MACE-MPA-0 (machine-learned potential) predicts that NdLa [R-3m] has a formation enthalpy of 0.00 eV atom⁻¹.

PET-OMAD-S (machine-learned potential) predicts that Ga5PSb4 [R3m] has a formation enthalpy of -0.14 eV atom⁻¹.

PET-OMat-S (machine-learned potential) gives Ru7Co [Im-3m, #229] a formation enthalpy of 0.58 eV atom⁻¹.

LAK predicts that BaSnZr2O6 [P4/mmm, #123] (remark: doubtful: it includes the strain energy of another functional's geometry) has a formation enthalpy of -3.09 eV atom⁻¹.

Experimentally, CuGa2O4 (Fd-3m) has a formation enthalpy of -1228 kJ/mol (298 K). DFT (PBEsol) gives copper(II) gallate (CuGa2O4) [Fd-3m, #227] (remark: not the ground state; doubtful: it includes the strain energy of another functional's geometry) a formation enthalpy of -1.51 eV atom⁻¹.

As measured, ZrO2 (α, monoclinic, P21/c) has a formation enthalpy of -263.04 kcal/mol (single crystal, 298.15 K). DFT (PBE) gives anatase-type zirconia (remark: doubtful: it includes the strain energy of another functional's geometry) a formation enthalpy of -3.41 eV atom⁻¹.

PET-OMat-S (machine-learned potential) gives Ta3MoC4 [Pm-3m] a formation enthalpy of -0.44 eV atom⁻¹.

r2SCAN meta-GGA predicts that Mg5S4Se [R3m] (remark: doubtful: it includes the strain energy of another functional's geometry) has a formation enthalpy of -1.61 eV atom⁻¹.

DFT (PBE) predicts that CaNi6As4 [P-6m2, #187] has a formation enthalpy of -0.42 eV atom⁻¹.

DFT (PBE) gives Ta3Mn8Hg [Cm, #8] a formation enthalpy of -0.06 eV atom⁻¹.

PBE+U predicts that Cu2CoZr2F14 [C2/m, #12] has a formation enthalpy of -3.10 eV atom⁻¹.

PET-OMat-S (machine-learned potential) predicts that W6PtAl [Pm-3] has a formation enthalpy of -0.04 eV atom⁻¹.

PBE+U predicts that K3CoNiO4 [Cmcm, #63] has a formation enthalpy of -1.44 eV atom⁻¹.

DFT-LDA predicts that TiPtAl2 [Pmc21] (remark: doubtful: it includes the strain energy of another functional's geometry) has a formation enthalpy of -0.63 eV atom⁻¹.

In experiments on TiSi2 (Fddd), the formation enthalpy is -42.9 kcal/mol (298 K). DFT-LDA gives titanium disilicide (TiSi2) [Immm, #71] (remark: doubtful: it includes the strain energy of another functional's geometry) a formation enthalpy of -0.49 eV atom⁻¹.

revPBE predicts that Ag3Au3Sn2 [R3m, #160] (remark: doubtful: it includes the strain energy of another functional's geometry) has a formation enthalpy of 0.04 eV atom⁻¹.

DFT (PBE) gives InB2N2As [Cm, #8] a formation enthalpy of -0.12 eV atom⁻¹.

DFT (PBE) predicts that Zr2V2GeSi [P4mm, #99] has a formation enthalpy of -0.72 eV atom⁻¹.

In the lab, CrO2 (P42/mnm) shows a formation enthalpy of -598 kJ/mol, or -2.066 eV/atom (298 K). DFT (PBEsol) gives fluorite-type chromium dioxide [Fm-3m, #225] a formation enthalpy of -1.73 eV atom⁻¹.

PET-MAD-S 1.6 (machine-learned potential) predicts that Ge3Si [P-6m2, #187] has a formation enthalpy of 0.02 eV atom⁻¹.

PET-MAD-S 1.6 (machine-learned potential) gives HfSiC2 [P63mc, #186] a formation enthalpy of -0.20 eV atom⁻¹.

DFT (PBEsol) predicts that MgCo4O5 [I-4m2, #119] has a formation enthalpy of -1.07 eV atom⁻¹.

PBE+U predicts that MgCoIr3O8 [P63mc] has a formation enthalpy of -1.45 eV atom⁻¹.

DFT (PBE) gives CoCu [Pm-3m, #221] a formation enthalpy of 0.28 eV atom⁻¹.

DFT (PBE) gives Sc3Ga2N5 [Immm, #71] (remark: doubtful: it includes the strain energy of another functional's geometry) a formation enthalpy of -1.11 eV atom⁻¹.

DFT (PBEsol) predicts that Ga2NP [P-6m2, #187] (remark: doubtful: it includes the strain energy of another functional's geometry) has a formation enthalpy of 0.36 eV atom⁻¹.

DFT (PBEsol) predicts that TiVSi2 [R-3m] has a formation enthalpy of -0.27 eV atom⁻¹.

DFT (PBEsol) gives La2Li3Ag [R-3m, #166] a formation enthalpy of 0.00 eV atom⁻¹.

SevenNet-l3i5 (machine-learned potential) gives AlGaP2 [P-4m2] a formation enthalpy of -0.54 eV atom⁻¹.

DFT (PBEsol) predicts that NaLiH2 [P4/mmm] has a formation enthalpy of -0.27 eV atom⁻¹.

MACE-MPA-0 (machine-learned potential) predicts that Sn2Si3Ge5 [I-4m2, #119] has a formation enthalpy of 0.07 eV atom⁻¹.

DFT (PBEsol) gives SnWO5 [C2, #5] a formation enthalpy of -1.89 eV atom⁻¹.